First-principles data

MnPdTe2 (space group P-3m1) by PW91 -> magnetic moment 0.89 μ_B/atom